Task: estimate the r2SCAN+rVV10 result for AuPClF3 (Pnma).
Answer: average Au Bader charge 0.20 e, average P Bader charge 2.76 e, average Cl Bader charge -0.52 e and average F Bader charge -0.82 e

Task: estimate the r2SCAN+rVV10 result for La₃BiTe₂ (P3̄m1, no. 164).
Answer: worst-axis ρ0λ 26.4 ×10⁻¹⁶ Ω m²

Task: estimate the r2SCAN+rVV10 result for Ca₂ScHfBi₄ (P2/m, no. 10).
Answer: average interband contribution to Im(ε) in the 800–2500 nm range 16

Task: estimate the r2SCAN result for La₂RhPd₃Ga₄ (P4̄m2, no. 115).
Answer: electron occupation of the 4d subshell per palladium atom 9.2, occupied Pd 4d band center relative to the Fermi level -3.60 eV, electron occupation of the 4s subshell per gallium atom 1.2, occupied Ga 4s band center relative to the Fermi level -6.63 eV, electron occupation of the 4p subshell per gallium atom 2.0 and occupied Ga 4p band center relative to the Fermi level -2.77 eV

Task: estimate the r2SCAN result for Ca₂Au₅Ge₂ (P4/mmm, no. 123).
Answer: nearest-neighbour Ge–Ge distance 2.52 angstrom, nearest-neighbour bond length d(Au–Ge) 2.56 angstrom, nearest-neighbour Au–Au distance 3.03 angstrom and nearest-neighbour bond length d(Ca–Au) 3.03 angstrom

Q: What does r2SCAN give for Y₄ZnAl₁₂ (Im3̄m, no. 229) (remark: metallic, and in good metals electrons carry most of the heat)?
A: The bulk-to-shear modulus ratio is 1.61, the longitudinal sound velocity is 6.03 km s⁻¹, the sound velocity vT (shear mode) is 3.51 km s⁻¹, the Debye velocity is 3.90 km s⁻¹, the Debye temperature TD is 433 K and the minimum lattice contribution to the thermal conductivity is 1.0 W/m-K.

Task: estimate the HSE06 result for Sr4Zr3O10 (Pbca).
Answer: calculated lowest direct bandgap 5.36 eV and calculated fundamental gap including spin–orbit effects 5.29 eV

Q: What does r2SCAN give for Tl₃CoCl₆ (Cmc2₁, no. 36)?
A: The average spin moment per Co atom including induced moments is 3.93 μB.

Q: What does r2SCAN give for Ni₁₂Cu₂Si₇ (P6̄, no. 174)?
A: The bare intraband plasma frequency ħω_p is 4.26 eV, the lowest principal unscreened plasma frequency is 3.97 eV, the energy of the lowest plasmon mode is 19.30 eV, the localized surface plasmon resonance quality factor −ε1/ε2 at 633 nm is 0.14, the solar absorptivity of the opaque material is 43 % and the T_lum (film thickness 10 nm) is 29 %.

Q: What does r2SCAN+U give for Ag₂FeScO₄ (P3̄m1, no. 164)?
A: The modulus of rigidity is 39.4 GPa, the Young's modulus E is 108 GPa, the Poisson coefficient is 0.37, the ρ is 6.01 g cm⁻³, the inverse volume compressibility is 137 GPa and the universal elastic anisotropy (AU) is 7.1.

Task: estimate the r2SCAN result for La3O2N (Fddd).
Answer: formation energy from the elements -2.61 eV per atom

Q: What does r2SCAN give for Ni2PdZn4 (I4/mmm)?
A: The ε2^inter(0.5 eV) is 124, the ε2^inter(0.75 eV) is 59, the ε2^inter(1 eV) is 35, the ε2^inter(1.25 eV) is 27, the ε2^inter(1.5 eV) is 20 and the ε2^inter(2 eV) is 13.

Task: estimate the r2SCAN+U result for MnSb₂O₆ (C2/m, no. 12).
Answer: worst-axis ρ0λ 250 ×10⁻¹⁶ Ω m²

Task: estimate the r2SCAN+U result for Mg₂FeIrO₆ (R3, no. 146).
Answer: K0 182 GPa

Task: estimate the r2SCAN+rVV10 result for AuScSnTe₃ (Cmcm, no. 63).
Answer: absorption cross section per unit volume of a small sphere in water from 400 to 700 nm 9.7 μm²/μm³ and absorption cross section per unit volume of a small sphere in water from 700 to 1350 nm 1.7 μm²/μm³

Q: What does r2SCAN give for Cd₂PdPuO₆ (C2/m, no. 12)?
A: The magnitude of the Pu spin magnetic moment with spin-orbit coupling is 1.81 μB.